DFT results

## clean (111) surface of aluminum, surface Al atom (bonded to 9 Al, and to Cl of the adsorbate; 0.1 Å above the adsorbate-free surface's top heavy atom) beside reacted Si2Cl6 (split into Cl5Si2 (on Al) and Cl (on Al)), areal coverage of 0.91 per square nanometer
r2SCAN on r2SCAN+rVV10 geometries results
remark: other products may be lower
atoms-in-molecules (AIM) charge on Al in the ground state: 0.33 e
q_Bader(Al) with the core hole (hole charge included): -0.98 e

## alpha-alumina, carbon–zinc complex (CO–ZnAl), net charge +1 e
r²SCAN results
Bader partial charge q on one aluminum atom lying 2.8 Å from the defect center: 2.50 e
Bader charge of one O atom 2.8 Å from the defect center (lower value of the 2 types at that distance): -1.69 e
O QTAIM charge (single atom, 2.8 Å from the defect centre, higher-valued of 2 site types there): -1.57 e
Bader partial charge q on one oxygen atom lying 2.9 Å from the defect center: -1.68 e
Bader partial charge q on one oxygen atom lying 3.0 Å from the defect center: -1.68 e
⟨q_Bader⟩ over 2 O atoms at 3.2 Å from the defect centre: -1.65 e